Computed values

compound & space group & system & functional & remark & electron affinity χ from a semilocal functional [eV] & VBM depth below vacuum (semi-local functional) [eV] \\
\hline
DyWO4 & P2/c & (11-1) surface & r²SCAN+rVV10 & 4f levels left out & 3.63 & 4.00 \\